Calculated properties

pristine Ta(110), surface Ta atom (bonded to 10 Ta, and to C of the adsorbate; level with the adsorbate-free surface's top heavy atom; one of 3 alike) beside intact adsorbed aniline, coverage 0.81 per nm² by PBEsol ΔSCF on r²SCAN+rVV10 geometries (remark: its lab check passed, but had no case like this) → core-level Ta 4f7/2 binding energy (from the Fermi level, calibrated to one measured line) 21.98 eV, core-level Ta 4f7/2 binding-energy shift (relative to the substrate's own line) 0.42 eV